Simulation summary

adsorbed Rh(cyclo-CH2CHCHCHCHCH) on the (111) facet of rhodium by rev-vdW-DF2 → shortest bond from adsorbate Rh to surface Rh 2.42 Å, smallest bond length between C of the adsorbate and Rh of the surface 2.13 Å, longest C–C bond in the adsorbed species 1.52 Å, longest Rh–C bond in the adsorbed species 2.15 Å